DFT results

adsorbate-free GaN(10-10), ordered monolayer of the sulfonic acid C4H10O3S (R-SO3H → RSO3* + H*, R = butyl, H* on a surface anion) | BEEF-vdW on rev-vdW-DF2 geometries (remark: this kind of calculation missed its lab check) | molecular areal density of lowest energy per molecule (candidates 2.43, 3.04 and 4.06): 3.04 molecules/nm²
adsorbate-free AlN(10-10), ordered monolayer of the amine C10H6F17N (R-NH2 → RNH2*, R = 1H,1H,2H,2H-perfluorodecyl) | optB88-vdW on rev-vdW-DF2 geometries (remark: this kind of calculation missed its lab check; at one density or more, protons moved, so the layer isn't quite the equation's product) | molecular areal density of lowest energy per molecule (candidates 2.16, 2.59 and 3.24): 2.59 molecules/nm²
bare tetragonal SrTiO3(001), TiO2-ended, ordered monolayer of the carboxylic acid C11H5F17O2 (R-COOH → RCOO* + H*, R = 1H,1H,2H,2H-perfluorodecyl, H* on a surface anion) | r2SCAN+rVV10 on rev-vdW-DF2 geometries (remark: this kind of calculation missed its lab check) | molecular areal density of lowest energy per molecule (candidates 1.65, 2.2 and 3.3): 1.65 molecules/nm²
rutile SnO₂, clean (110) surface, ordered monolayer of the phosphonic acid C11H25O4P (R-PO(OH)2 → RPO3H* + H*, R = 11-hydroxyundecyl, H* on a surface anion) | rev-vdW-DF2 (remark: this kind of calculation missed its lab check; sensitive to the slab's thickness; at one density or more, not every molecule is bonded to the surface; at one density or more, a proton has passed between the heads, so the equation gives their average form; at one density or more, protons moved, so the layer isn't quite the equation's product) | molecular areal density of lowest energy per molecule (candidates 2.33, 3.11 and 4.66): 2.33 molecules/nm²
hydroxylated monoclinic ZrO₂ (-111) with a bridging OH coverage of 4.5 per nm², ordered monolayer of the silanetriol C8H20O3Si (O-H* + R-Si(OH)3 → O-Si(OH)2R* + H2O, R = octyl) | rev-vdW-DF2 (remark: this kind of calculation missed its lab check; the silanes aren't cross-linked; at one density or more, includes a rearrangement of the surface; at one density or more, protons moved, so the layer isn't quite the equation's product) | packing density with the lower energy per molecule (2.25 vs. 4.51): 2.25 molecules/nm²
rutile TiO₂, clean (110) surface, ordered monolayer of the phosphonic acid C4H11O3P (R-PO(OH)2 → RPO3H* + H*, R = butyl, H* on a surface anion) | r2SCAN+rVV10 on rev-vdW-DF2 geometries (remark: this kind of calculation missed its lab check; sensitive to the slab's thickness; at one density or more, not every molecule is bonded to the surface; at one density or more, protons moved, so the layer isn't quite the equation's product) | molecular areal density of lowest energy per molecule (candidates 2.61, 3.49 and 5.23): 2.61 molecules/nm²
adsorbate-free RuAl(110), ordered monolayer of the phosphonic acid C8H19O3P (R-PO(OH)2 → RPO3* + H2, R = octyl) | rev-vdW-DF2 (remark: this kind of calculation missed its lab check; r2SCAN+rVV10's magnetism here may be an artefact; at one density or more, the molecules pull a cation off the surface, and may etch it) | packing density with the lower energy per molecule (3.19 vs. 3.99): 3.19 molecules/nm²
adsorbate-free α-Al₂O₃(1-102), ordered monolayer of the amine C4H11N (R-NH2 → RNH2*, R = butyl) | r2SCAN+rVV10 on rev-vdW-DF2 geometries (remark: this kind of calculation missed its lab check) | packing density with the lower energy per molecule (2.74 vs. 4.11): 2.74 molecules/nm²